At the r²SCAN level, Fe on Ga's site next to Li on Ga's site in wurtzite GaN [P63mc] (in its lowest form at each charge) (remark: the spin is unsure; not checked against measurements) shows a (−/0) thermodynamic transition level above the valence band edge of 0.32 eV, a rate of change with pressure of ET − EV for the (0/-1) level of 0 meV/GPa and a pressure derivative of the (0/-1) level depth below the conduction-band minimum of 36 meV/GPa.
According to G₀W₀@r2SCAN + r2SCAN relaxation energies, interstitial Si in BN [F-43m] (remark: a lower state may be missing; the guest may have taken a host atom's site; an unsure finite-size correction; the host's gap may be too narrow; not converged with the cell's size; not checked against measurements) has a (2+/4+) thermodynamic transition level above the valence band edge of 1.75 eV and a (+/2+) thermodynamic transition level above the valence band edge of 3.03 eV.
At the r2SCAN+rVV10 with HSE06 band edges level, a ruthenium dopant on a lead site in galena (PbS) [#225] (remark: spin-orbit coupling matters here, and is left out; less sure for a partly filled d or f shell; a charge may not be stable; this method missed its lab check) shows a (2+/3+) thermodynamic transition level above the valence band edge of 0.03 eV, a (2+/3+) thermodynamic transition level below the conduction band edge of 0.78 eV, a (+/2+) thermodynamic transition level above the valence band edge of 0.22 eV and a (+/2+) thermodynamic transition level below the conduction band edge of 0.58 eV.
According to DD-RSH-CAM + a hydrogenic model with r2SCAN's band mass, a zinc dopant on an aluminum site in Ga7AlAs8 [#216] (an ordered alloy) (remark: spin-orbit coupling matters here, and is left out; this method missed its lab check) has a (−/0) thermodynamic transition level above the valence band edge of 0.04 eV and a (−/0) thermodynamic transition level below the conduction band edge of 1.67 eV.
At the DD-RSH-CAM + a hydrogenic model with r2SCAN's band mass level, silver at an interstitial site in zinc-blende InSb (remark: an unsure finite-size correction; a lower state may be missing; spin-orbit coupling matters here, and is left out; less sure for a partly filled d or f shell; this method missed its lab check) shows a (0/+) thermodynamic transition level above the valence band edge of 0.44 eV and a (0/+) thermodynamic transition level below the conduction band edge of 0.00 eV.
According to HISS, a defect pair of a tin dopant on a hafnium site and hydrogen at an interstitial site in m-HfO2 (net spin 0 μB at charge -1 and 1 μB at charge -2, in a metastable form at charge -1) (remark: one charge is never the lowest (negative U); the pair isn't bound at some charges; this method missed its lab check) has a (2−/−) thermodynamic transition level above the valence band edge of 5.69 eV and a (2−/−) thermodynamic transition level below the conduction band edge of 0.89 eV.
At the HSE06 level, Sn on S's site in stibnite Sb2S3 [Pnma] (on the 4c site with 3 Sb neighbours at a mean 2.75 Å) shows a (0/4+) thermodynamic transition level above the valence band edge of 0.87 eV, a (0/4+) thermodynamic transition level below the conduction band edge of 0.96 eV, a (2−/0) thermodynamic transition level above the valence band edge of 1.42 eV and a (2−/0) thermodynamic transition level below the conduction band edge of 0.42 eV.
At the HSE06 level, boron at an interstitial site in Aurivillius-phase SrBi2Ta2O9 [#36] (remark: a lower state may be missing; the host's gap is unsure; this method missed its lab check) shows a (+/3+) thermodynamic transition level above the valence band edge of 3.63 eV and a (+/3+) thermodynamic transition level below the conduction band edge of 0.13 eV.